Calculated properties

When Cu2AuF8 (space group P-1) is calculated with r²SCAN+rVV10, the shear modulus is 13.6 GPa, the Young's modulus is 36.7 GPa, the Poisson ratio is 0.35, the density is 5.61 g/cm³, the hydrostatic bulk modulus is 39.4 GPa and the universal anisotropy index is 3.2. When Ag₃Te₂Se₄ (space group C2/m, #12) is calculated with r²SCAN+rVV10, the electrons per atom (filled shells, Se 4p) is 4.6 and the band centre from the Fermi level (filled shells, Se 4p) is -2.96 eV.